Computed values

| Compound | Symmetry | System | Functional | Result |
|---|---|---|---|---|
| ordered In$_{0.25}$Al$_{0.75}$P | P3m1, No. 156 | +1% biaxial strain in the (11-20) plane | GGA-PBEsol | hole mass (harmonic mean over directions) 0.345 m_e |
| ordered Hf$_{0.5}$Zr$_{0.5}$W$_2$ | F$\bar{4}$3m, No. 216 | - | GGA-PBEsol | density of states within about 0.2 eV of the Fermi level 0.433 states/eV per atom |